{"formula": "LiZr2TaC2O2", "sg": "R-3m", "xc": "DFT (r2SCAN)", "magnetic moment [Bohr magnetons per atom]": 0.0}
{"formula": "Ca7Ag24ZnF48", "sg": "Cmm2, No. 35", "xc": "DFT (r2SCAN)", "remark": "the magnetic order is undecided", "magnetic moment [Bohr magnetons per atom]": 0.0}
{"formula": "rock-salt titanium(IV) carbide", "sg": "Fm-3m, No. 225", "xc": "DFT (r2SCAN)", "magnetic moment [Bohr magnetons per atom]": 0.0}
{"formula": "Fe3Ir13", "sg": "Amm2, No. 38", "xc": "DFT (r2SCAN)", "magnetic moment [Bohr magnetons per atom]": 0.0}
{"formula": "Pb4Ti2Ta2O13", "sg": "C2221", "xc": "hybrid DFT (HSE06)", "magnetic moment [Bohr magnetons per atom]": 0.0}
{"formula": "Hf7Pt8Sn4Sb4", "sg": "I-4m2, No. 119", "xc": "r2SCAN+rVV10", "magnetic moment [Bohr magnetons per atom]": 0.0}
{"formula": "Re5Al8", "sg": "I4/mmm, No. 139", "xc": "DFT (r2SCAN)", "remark": "the magnetic order is undecided", "magnetic moment [Bohr magnetons per atom]": 0.2}
{"formula": "Magnéli phase Ti6O11", "sg": "P-1", "xc": "r2SCAN+U", "magnetic moment [Bohr magnetons per atom]": 0.0}
{"formula": "Pb2BiIr3O11", "sg": "Pn-3, No. 201", "xc": "DFT (r2SCAN)", "magnetic moment [Bohr magnetons per atom]": 0.0}
{"formula": "B6N5", "sg": "P21/c", "xc": "DFT (r2SCAN)", "magnetic moment [Bohr magnetons per atom]": 0.0}
{"formula": "KZnSiO2(BO3)", "sg": "P2_12_12_1, No. 19", "xc": "DFT (r2SCAN)", "magnetic moment [Bohr magnetons per atom]": 0.0}
{"formula": "LiMn4(PO4)3", "sg": "Pnma", "xc": "r2SCAN+U", "magnetic moment [Bohr magnetons per atom]": 0.0}